Computed values

formula	case	theory	remark	result
bare Cu(100)	N atom (in C6H18N3Sn; bonded to 2 C and Sn; one of 2 alike) of reacted Sn(NMe2)4 (split into C6H18N3Sn (on Cu) and C2H6N (on Cu)), coverage 0.99 per nm²	RPBE ΔSCF on r2SCAN+rVV10 geometries	not checked against measurements; other products may be lower	core-level N 1s binding-energy shift (relative to N bonded to 2 C and Sn in gaseous Sn(NMe2)4, after adding the adsorbate-free surface's work function) -1.37 eV
gaseous nitrous oxide (N2O)	N atom (bonded to N and O), single molecule in vacuum	all-electron r2SCAN ΔSCF on r2SCAN+rVV10 geometries	-	core-level N 1s binding-energy shift (relative to N bonded to 3 H in gaseous NH3) 7.03 eV